Simulation summary

The reaction H(surface) + HI(g) → I(surface) + H2(g) on H-terminated 4H-SiC(0001) (one H per top Si) with 9.2 H per nm² replaced by I (surface area of 0.98 nm² per cell) was studied in r2SCAN+rVV10 (remark: this method missed its lab check on metals; a rebuilt layer, which a real surface needn't reach; on the hexagonally stacked one of this polytype's two terraces), where its average ΔE of reaction over the coverage range from zero to the present coverage equals 0.20 eV and its mean ΔE_rxn from 6.1 nm⁻² up to this coverage equals 1.47 eV.